When half-Heusler NaMgP is calculated with PET-OMat-S (machine-learned potential), the cell volume per atom is 21.5 Å³ per atom.
We ran r²SCAN+SOC on tetragonal TaNbCo₄Al₆ (I4/mmm) ((100) biaxial strain, ε = -1%) and found that its D(E) averaged from about 0.4 eV below to about 0.4 eV above EF is 0.479 states/eV per atom, its strain energy is 2.762 meV atom⁻¹ and its mean in-plane stress σ∥ (positive = tensile) is -3.397 GPa.
We ran SevenNet-l3i5 (machine-learned potential) on ZnHgSe2 (P3m1) (remark: without LO-TO splitting) and found that its ω_max(Γ) is 194 cm^-1.
We ran r²SCAN+D3(BJ) on Sr3SSe2 (P-3m1) and found that its cell volume per atom is 29.2 Å³ per atom.